DFT results

With RPBE, we obtain for monoclinic AlGa$_{3}$B$_{2}$P$_{6}$ in Pm, no. 6 (remark: doubtful: it includes the strain energy of another functional's geometry) a Ga$_{2}$BP$_{3}$–Al$_{2}$BP$_{3}$ mixing energy (Pm endmembers as reference) of 2.474 meV per atom.